Simulation summary

1. Ga2AlSb3 (P3m1): DFT (PBEsol) VRH shear modulus G 30.48 GPa, isotropic Young's modulus in the Voigt–Reuss–Hill (VRH) scheme 76.81 GPa, second-order elastic constant C11 99.25 GPa, second-order elastic constant C12 33.36 GPa, second-order elastic constant C13 27.48 GPa